Calculated properties

At the harmonic transition-state theory on rev-vdW-DF2 level, CCHCHCHCCH2CH2CO* + O* → CCHCHCHCCHCH2CO* + OH* on Rh(211) (remark: this method missed its lab check on barriers) shows a log₁₀(k_1/s⁻¹), forward step, per site with θ = 1 for each adsorbed reactant, T = 200 °C of 0.5, a log₁₀(k_1/s⁻¹), forward step, per site with θ = 1 for each adsorbed reactant, T = 300 °C of 2.5, a log₁₀(k_1/s⁻¹), forward step, per site with θ = 1 for each adsorbed reactant, T = 400 °C of 3.9 and a log₁₀(k_−1/s⁻¹), reverse step, per site with θ = 1 for each reacting adsorbate, T = 300 °C of -1.8. At the ωB97M-V//ωB97X-D3(BJ) level, the gas-phase dissociative electron attachment e⁻ + InH2(SMe) → InH(SMe)⁻ + H (remark: not checked against measurements) shows a thermodynamic threshold (T = 0 K) of 1.08 eV. At the scalar-relativistic MP2 level, an isolated Co⁰–Tl⁰ atom pair (lowest-energy spin-unrestricted solution found) (remark: unlike r2SCAN's) shows a number of excess majority-spin electrons at a distance of 0.8 Å of 0.00. At the transition-state theory on r2SCAN+rVV10 level, tricarbonyl(trimethylenemethane)ruthenium adsorbed on a full inhibitor layer of (dimethylamino)dimethyl(octyl)silane (bound by SiMe2(nOct)(NMe2) + H* → SiC10H23* + C2H7N; 0.7 per nm²) on methyl-functionalized amorphous SiO2 (model of SiOCH) with 2.8 Si-CH3/nm² and 1.4 OH/nm² (supercell area of 1.45 nm²) (remark: not checked against measurements; one patch of a glass that a learned potential made; the slab may have a lower form; with estimated vibrations) shows a log10 of the molecular desorption rate constant in s⁻¹ at 150 °C of 12.6. According to DFT-HSE06, a hafnium-on-aluminum substitution in Al1 N1 (lowest-energy structure taken separately for each charge) (remark: not checked against measurements) has a charge-state +1 relaxation volume, Fermi level pinned to the valence band edge of 7.9 Å3, a relaxation volume for q = +1, E_F at the CBM of 14.9 Å3, a dΔE_f/dε for (001) in-plane biaxial strain (positive in tension), q = +1, ε_F = 0 at the VBM of -108 meV/% and a dE^f/dε under [100] uniaxial tension, charge state +1, E_F = E_V of -38 meV/%. At the harmonic transition-state theory on optB88-vdW//rev-vdW-DF2 level, the dissociation of adsorbed SiBr2CH3 into adsorbed CH3 and SiBr2 on Si-terminated C49 TiSi2(021) (lattice parameters a < c < b) (remark: the same calculation in rev-vdW-DF2 missed its lab check on barriers; a lower path, on which other bonds change too, may exist) shows a lg(k_fwd/s⁻¹) at 200 °C of -4.8, a lg(k_fwd/s⁻¹) at 300 °C of -1.7, a lg(k_fwd/s⁻¹) at 400 °C of 0.4 and a log₁₀(k_−1/s⁻¹), reverse step, per site with θ = 1 for each reacting adsorbate, T = 300 °C of -3.2. At the B2GP-PLYP-D3(BJ)//ωB97X-D3(BJ) level, the gas-phase dissociation GeMe2(CF3) → GeMe2 + CF3 (remark: not checked against measurements; a structure keeps a stray imaginary mode) shows a bond dissociation energy at 0 K of 2.11 eV. At the CCSD(T)//PBE0-D3(BJ) level, the gas-phase reaction [Ga(OtBu)]2 → 2 Ga(OtBu) (remark: not checked against measurements) shows a ΔH_diss(298 K) of 118.3 kJ mol⁻¹.